r2SCAN+D4 predicts that Rb2SeCl4IBr (I4mm, No. 107) (remark: doubtful: it includes the strain energy of another functional's geometry) has an enthalpy of mixing ΔH_mix from the I4/mmm end members Rb2SeCl4Br2 and Rb2SeCl4I2 of 4.859 meV/atom.